crystal & system & method & remark & result \\
\hline
calcium and tin co-doped GaN, hexagonal BN-like polymorph with planarity enforced, 4.17% and 4.17% of cation sites respectively & zero stress, one Ga$_{44}$Ca$_{2}$Sn$_{2}$N$_{48}$ special quasirandom structure (SQS) & DFT (LDA) & not checked against measurements & lattice constant a 3.324 Å; lattice constant c 4.663 Å \\
MgO:Be (rock salt, 4 Be_Mg in 16 f.u.) & one quasi-random cell, (001) film clamped to the lattice of TiN, space group P1, pseudocubic axes a ≤ b & r²SCAN+rVV10 & not checked against measurements; the film keeps a shear from its dopants' order & lattice constant a 4.210 Å; lattice constant b 4.219 Å; lattice constant c 4.131 Å \\